1. Cu2ZnGeSeSTe2 in Cm, monoclinic: PBEsol electronic density of states near the Fermi level (within about 0.2 eV) 0.113 states/eV per atom
2. Ti3S4Te2 in P3m1, trigonal: v2-sregTM electronic density of states near the Fermi level (within about 0.2 eV) 0.381 states/eV per atom
3. Pb2AsI in R3m, rhombohedral, in the Ca2AsI lattice: PBEsol electronic density of states near the Fermi level (within about 0.2 eV) 0.058 states/eV per atom
4. ReWS2Se2 in Cm, monoclinic: r2SCAN+rVV10 electronic density of states near the Fermi level (within about 0.2 eV) 0.407 states/eV per atom
5. SrNi2Si2N in I4/mmm, tetragonal, uniaxially strained by +3% along [100]: r2SCAN electronic density of states near the Fermi level (within about 0.2 eV) 0.327 states/eV per atom, strain energy 5.128 meV/atom, uniaxial stress σ (positive in tension) 3.901 GPa
6. ZnNbCu4 in F-43m, cubic, in the MgNbCu4 lattice: vdW-DF-cx electronic density of states near the Fermi level (within about 0.2 eV) 0.880 states/eV per atom
7. ordered Zr0.5Hf0.5SeTe in P2/m, monoclinic, in the ZrTiSe2Te2 lattice: HSE12 electronic density of states near the Fermi level (within about 0.2 eV) 0.062 states/eV per atom
8. WNi in P4/mmm, tetragonal, in the WIr lattice: LDA electronic density of states near the Fermi level (within about 0.2 eV) 1.031 states/eV per atom, average Fermi velocity 3.712 10⁵ m/s, largest atomic spin magnetic moment 0.000 μB
9. MgNi3S4 in P-43m, cubic: vdW-DF3-opt2 electronic density of states near the Fermi level (within about 0.2 eV) 0.845 states/eV per atom
10. Y3PdAl5 in P-62m, hexagonal: PBEsol electronic density of states near the Fermi level (within about 0.2 eV) 0.319 states/eV per atom, G_Hill 62.53 GPa, VRH Young's modulus 152.2 GPa, elastic stiffness constant C11 158.2 GPa, elastic stiffness constant C12 52.22 GPa, elastic stiffness constant C13 58.49 GPa
11. Ca2CuO3 in Immm, orthorhombic, uniaxially strained by +1% along [001]: HSE06 electronic density of states near the Fermi level (within about 0.2 eV) 0.089 states/eV per atom, strain energy 0.752 meV/atom, uniaxial stress σ (positive in tension) 1.912 GPa
12. WV2C2 in R-3m, rhombohedral: optB86b-vdW electronic density of states near the Fermi level (within about 0.2 eV) 0.732 states/eV per atom
13. La2Ni4ZnGe3 in P-4m2, on the lattice of La2Rh4ZnGe3: optB88-vdW electronic density of states near the Fermi level (within about 0.2 eV) 0.741 states/eV per atom
14. Zr2AuAg in P4/mmm, tetragonal, in the Zr2AuZn lattice: HISS electronic density of states near the Fermi level (within about 0.2 eV) 0.917 states/eV per atom, average Fermi velocity 5.215 10⁵ m/s
15. Ba2InSi3 in Cm, monoclinic, in the Ba2InGa3 lattice: r2SCAN electronic density of states near the Fermi level (within about 0.2 eV) 0.486 states/eV per atom
16. TaTi2SiC4 in P3m1, trigonal, uniaxially strained by -1.6% along [0001]: revTPSS electronic density of states near the Fermi level (within about 0.2 eV) 0.263 states/eV per atom